Relaxed structures from a DFT study of the gas-phase ligand exchange HfI4 + Al(C2H5)3 → Hf(C2H5)I3 + Al(C2H5)2I

They can include metastable forms and fragments. Learned potentials proposed many of the starting structures.

A free molecule (2 C, 5 H, 1 Hf and 3 I atoms, singlet), relaxed in ωB97X-D3(BJ):
11
pbc="F F F"
Hf 1.343 0.311 -0.124
C -0.37 -0.693 0.7
H -0.365 -1.785 0.57
H -0.554 -0.465 1.761
C -1.339 0.029 -0.25
H -2.083 0.639 0.282
H -0.842 0.764 -0.94
H -1.852 -0.661 -0.936
I 1.555 -0.415 -2.685
I 1.091 2.92 0.394
I 3.416 -0.644 1.229

The products' complex (1 Al, 6 C, 15 H, 1 Hf and 4 I atoms, singlet), relaxed in ωB97X-D3(BJ):
27
pbc="F F F"
Hf -2.272 0.615 0.457
I -3.287 -0.286 2.743
I -3.451 3.025 0.225
I -0.559 -1.694 0.144
I 0.217 2.028 0.644
Al 1.586 -0.227 0.58
C 2.186 -0.594 2.397
H 2.664 -1.591 2.401
H 2.997 0.119 2.635
C 1.093 -0.528 3.473
H 0.622 0.468 3.512
H 1.484 -0.742 4.482
H 0.286 -1.252 3.276
C 2.62 -0.215 -1.074
H 3.118 -1.198 -1.172
H 3.441 0.516 -0.949
C 1.824 0.101 -2.347
H 1.338 1.09 -2.285
H 1.025 -0.639 -2.516
H 2.458 0.108 -3.25
C -3.335 -0.227 -1.238
H -4.348 0.181 -1.353
H -3.369 -1.322 -1.315
C -2.321 0.416 -2.186
H -1.778 -0.313 -2.802
H -2.759 1.196 -2.824
H -1.479 0.966 -1.661

An intermediate (1 Al, 6 C, 15 H, 1 Hf and 4 I atoms, singlet), relaxed in ωB97X-D3(BJ):
27
pbc="F F F"
Hf -2.003 -1.196 -0.951
I -0.703 -1.675 1.631
I -1.902 -3.817 -1.515
I -2.582 -0.172 -3.379
I -4.395 -1.026 0.253
Al 0.199 0.145 0.032
C 0.472 -1.011 -1.606
H 0.897 -0.162 -2.181
H -0.132 -1.507 -2.386
C 1.582 -1.985 -1.176
H 2.234 -1.565 -0.391
H 2.231 -2.259 -2.023
H 1.144 -2.907 -0.768
C -1.509 1.207 -0.196
H -1.002 1.961 -0.832
H -2.482 1.121 -0.711
C -1.768 1.768 1.213
H -2.252 2.756 1.172
H -0.839 1.886 1.798
H -2.42 1.09 1.782
C 1.748 1.166 0.613
H 2.554 1.031 -0.131
H 1.488 2.24 0.572
C 2.261 0.804 2.015
H 2.558 -0.256 2.076
H 1.485 0.956 2.783
H 3.136 1.408 2.308

An intermediate (1 Al, 6 C, 15 H, 1 Hf and 4 I atoms, singlet), relaxed in ωB97X-D3(BJ):
27
pbc="F F F"
Hf -2.647 -0.365 1.217
I -4.445 -2.136 2.044
I -4.156 0.98 -0.511
I -2.32 0.993 3.479
I -0.941 -2.431 0.483
Al 0.901 -0.508 -0.399
C 0.938 -0.822 -2.334
H 1.729 -0.194 -2.785
H 1.25 -1.863 -2.535
C -0.409 -0.533 -3.015
H -0.395 -0.736 -4.1
H -0.709 0.521 -2.892
H -1.221 -1.146 -2.587
C 2.39 -0.748 0.854
H 3.24 -0.119 0.527
H 2.763 -1.786 0.793
C 2.017 -0.405 2.305
H 1.171 -1.017 2.663
H 2.848 -0.566 3.012
H 1.71 0.65 2.407
C -0.495 0.798 0.206
H -1.356 0.47 -0.422
H -0.579 0.515 1.28
C -0.357 2.315 0.102
H -1.235 2.859 0.488
H 0.524 2.658 0.667
H -0.213 2.616 -0.947
